First-principles data

[r2SCAN+rVV10//rev-vdW-DF2] breakdown of CCHCH2CCCHC already adsorbed on iridium (111) into CHCCCH2CHC* and adsorbed C (remark: the same calculation in rev-vdW-DF2 missed its lab check): E_a from the adsorbed reactant = 1.51 eV
[r2SCAN+rVV10//rev-vdW-DF2] the reaction H2* → 2 H* on Ru(10-15) precovered with 2.4 (Cp) per nm², 1.69 nm² cell (remark: the same calculation in rev-vdW-DF2 missed its lab check on clean surfaces' barriers; the search may have missed a lower arrangement of the layer; the clean surface's cell may differ in width; the top lies below the separated reactants or products): ΔE_TS relative to the clean surface (gas-phase reference for both) = -0.01 eV